DFT results

sinoite (Si2ON2), substitutional Ir impurity at the Si site (IrSi)
functional: DD-RSH-CAM
nearest-neighbour Ir–O distance, charge state -1: 1.97 angstrom
magnitude of the Ir displacement from its lattice site for defect charge -1: 0.43 angstrom
nearest-neighbour Ir–O distance, charge state -2: 2.00 angstrom
magnitude of the Ir displacement from its lattice site for defect charge -2: 0.47 angstrom
nearest-neighbour Ir–N distance, charge state -3: 2.02 angstrom
magnitude of the Ir displacement from its lattice site for defect charge -3: 0.70 angstrom

ZnInGaO4 (R3m, No. 160), substitutional Ir impurity at the Ga site (IrGa)
functional: r2SCAN
nearest-neighbour Ir–O distance, charge state 0: 1.97 angstrom
magnitude of the Ir displacement from its lattice site for defect charge 0: 0.36 angstrom
nearest-neighbour Ir–O distance, charge state -1: 1.97 angstrom
magnitude of the Ir displacement from its lattice site for defect charge -1: 0.55 angstrom

bixbyite In2O3, substitutional Ir impurity at the In site (IrIn), 8a site, CN = 6 (O), d_avg = 2.18 Å
functional: r2SCAN
nearest-neighbour Ir–O distance, charge state +3: 1.97 angstrom
magnitude of the Ir displacement from its lattice site for defect charge +3: 0.00 angstrom
nearest-neighbour Ir–O distance, charge state +2: 1.95 angstrom
magnitude of the Ir displacement from its lattice site for defect charge +2: 0.00 angstrom
nearest-neighbour Ir–O distance, charge state +1: 2.02 angstrom
magnitude of the Ir displacement from its lattice site for defect charge +1: 0.00 angstrom

alpha-quartz SiO2 (P3_221, No. 154), substitutional Ir impurity at the Si site (IrSi)
functional: r2SCAN
nearest-neighbour Ir–O distance, charge state +2: 1.81 angstrom
magnitude of the Ir displacement from its lattice site for defect charge +2: 0.06 angstrom
nearest-neighbour Ir–O distance, charge state +1: 1.81 angstrom
magnitude of the Ir displacement from its lattice site for defect charge +1: 0.21 angstrom
nearest-neighbour Ir–O distance, charge state 0: 1.91 angstrom
magnitude of the Ir displacement from its lattice site for defect charge 0: 0.01 angstrom

ferroelectric orthorhombic ZrO2, substitutional Ir impurity at the Zr site (IrZr)
functional: DD-RSH-CAM
nearest-neighbour Ir–O distance, charge state +3: 1.84 angstrom
magnitude of the Ir displacement from its lattice site for defect charge +3: 0.15 angstrom
nearest-neighbour Ir–O distance, charge state +2: 1.81 angstrom
magnitude of the Ir displacement from its lattice site for defect charge +2: 0.34 angstrom
nearest-neighbour Ir–O distance, charge state +1: 1.81 angstrom
magnitude of the Ir displacement from its lattice site for defect charge +1: 0.33 angstrom

ZrSiO4 (I41/amd), Ir on Zr's site
functional: DD-RSH-CAM
nearest-neighbour Ir–O distance, charge state -1: 1.99 angstrom
magnitude of the Ir displacement from its lattice site for defect charge -1: 0.48 angstrom
nearest-neighbour Ir–O distance, charge state -2: 2.10 angstrom
magnitude of the Ir displacement from its lattice site for defect charge -2: 0.46 angstrom
nearest-neighbour Ir–O distance, charge state -3: 2.07 angstrom
magnitude of the Ir displacement from its lattice site for defect charge -3: 0.72 angstrom

rutile (TiO2), substitutional Ir impurity at the Ti site (IrTi)
functional: r2SCAN
remark: this charge state isn't settled
nearest-neighbour Ir–O distance, charge state +3: 1.89 angstrom
magnitude of the Ir displacement from its lattice site for defect charge +3: 0.01 angstrom

beta-Ga2O3 (C2/m, No. 12), substitutional Ir impurity at the Ga site (IrGa), 4i site, CN = 6 (O), mean d = 2.00 Å
functional: HSE06
nearest-neighbour Ir–O distance, charge state +2: 1.91 angstrom
magnitude of the Ir displacement from its lattice site for defect charge +2: 0.05 angstrom
nearest-neighbour Ir–O distance, charge state +1: 1.96 angstrom
magnitude of the Ir displacement from its lattice site for defect charge +1: 0.06 angstrom
nearest-neighbour Ir–O distance, charge state 0: 2.03 angstrom
magnitude of the Ir displacement from its lattice site for defect charge 0: 0.08 angstrom

rutile SnO2, substitutional Ir impurity at the Sn site (IrSn)
functional: r2SCAN
nearest-neighbour Ir–O distance, charge state +3: 1.88 angstrom
magnitude of the Ir displacement from its lattice site for defect charge +3: 0.00 angstrom
nearest-neighbour Ir–O distance, charge state +2: 1.91 angstrom
magnitude of the Ir displacement from its lattice site for defect charge +2: 0.00 angstrom
nearest-neighbour Ir–O distance, charge state +1: 1.96 angstrom
magnitude of the Ir displacement from its lattice site for defect charge +1: 0.00 angstrom

HfO2 (Pca2_1, No. 29), substitutional Ir impurity at the Hf site (IrHf)
functional: HSE06
nearest-neighbour Ir–O distance, charge state +3: 1.82 angstrom
magnitude of the Ir displacement from its lattice site for defect charge +3: 0.09 angstrom
nearest-neighbour Ir–O distance, charge state +2: 1.85 angstrom
magnitude of the Ir displacement from its lattice site for defect charge +2: 0.32 angstrom
nearest-neighbour Ir–O distance, charge state +1: 1.85 angstrom
magnitude of the Ir displacement from its lattice site for defect charge +1: 0.32 angstrom

corundum (Al2O3), substitutional Ir impurity at the Al site (IrAl)
functional: r2SCAN
remark: this charge state isn't settled
nearest-neighbour Ir–O distance, charge state 0: 2.04 angstrom
magnitude of the Ir displacement from its lattice site for defect charge 0: 0.07 angstrom
nearest-neighbour Ir–O distance, charge state -1: 2.05 angstrom
magnitude of the Ir displacement from its lattice site for defect charge -1: 0.03 angstrom
nearest-neighbour Ir–O distance, charge state -4: 1.96 angstrom
magnitude of the Ir displacement from its lattice site for defect charge -4: 1.03 angstrom